Computed values

## CH2CHC(C)O + O → CHCHC(C)O + OH reaction with all species adsorbed on Ru(10-15)
optB88-vdW//rev-vdW-DF2 results
remark: not checked against measurements
reaction energy (each species adsorbed separately): 0.59 eV

## clean (0001) facet of Co, reaction butanal → C4H7O* + H* (by C-H scission), 0.84 nm² periodic slab model
r²SCAN+rVV10 results
remark: not checked against measurements
reaction energy (from the separated reactants to the adsorbed products): -1.61 eV

## splitting of CCCHCC* into CHCC* and C2* on the scandium/silicon-terminated (010) face of ScSi (c the shortest axis, b the longest)
r²SCAN+rVV10//rev-vdW-DF2 results
remark: not checked against measurements; the program warned about an electronic state
reaction energy (each species adsorbed separately): -0.28 eV

## surface reaction HF(ads) → F(ads) + H(ads) on hexagonal MoSi2(10-11) with Si termination
r²SCAN+rVV10//rev-vdW-DF2 results
remark: not checked against measurements
reaction energy (each species adsorbed separately): -1.65 eV